Simulation summary

BEEF-vdW on rescaled rev-vdW-DF2 geometries predicts that one Zr atom filling a single Ni vacancy 0.2 Å beneath the Al/Ni-terminated (110) facet of NiAl (remark: the same calculation in rev-vdW-DF2 missed its lab check on pure metals) has a substitution energy (Zr taken from solid Zr, Ni returned to ferromagnetic solid Ni) of 1.03 eV and a segregation energy (from the like site 4.2 Å deep, negative if this site is favored) of -1.39 eV. CCSD(T)//ωB97X-D3(BJ) predicts that the process SnF2I(g) + e⁻ → SnFI(g) + F⁺(g) + 2e⁻ (remark: not checked against measurements) has a thermochemical threshold energy at 0 K of 20.29 eV.